Calculated properties

substitutional Cu at the In site with added H near the interface between amorphous Al₂O₃ and bixbyite In₂O₃(001), 3.7 Å into the bixbyite In2O3 from interface 1 by TASK (remark: one site in one model; shallow levels aren't counted) → thermodynamically stable charge state q at EF = Ev of bixbyite In₂O₃ 1 e, charge state of lowest formation energy with EF at the CBM of In₂O₃ in the bixbyite structure 0.00 e